First-principles data

Li2PdO3 in C2/m was studied in r²SCAN, where its shear modulus G equals 66 GPa and its elastic modulus equals 167 GPa.
orthorhombic SrSnO3 in Pnma was studied in r²SCAN, where its shear modulus G equals 86 GPa and its elastic modulus equals 218 GPa.
Within r²SCAN, aluminum tantalum nitride (AlTaN2) in P63/mmc is found to have a shear modulus G of 252 GPa and an elastic modulus of 598 GPa.
Within r2SCAN+rVV10, MgGe14MoO32 in Cmmm is found to have a shear modulus G of 139 GPa and an elastic modulus of 352 GPa.
wurtzite MgSe in P63mc was studied in r²SCAN, where its shear modulus G equals 17 GPa and its elastic modulus equals 47 GPa.
Within r²SCAN, Rh2O3(II) is found to have a shear modulus G of 124 GPa and an elastic modulus of 320 GPa.
In the lab, PbF2 (Fm-3m) shows a shear modulus of 22.97 GPa (fluorite, 300 K, Hill average of single-crystal elastic constants, ultrasonic pulse) and a Young's modulus of 60.6 GPa (β). Within r²SCAN, cubic PbF2 is found to have a shear modulus G of 25 GPa and an elastic modulus of 67 GPa.
Within r²SCAN, alpha-AgGaO2 in R-3m is found to have a shear modulus G of 48 GPa and an elastic modulus of 132 GPa.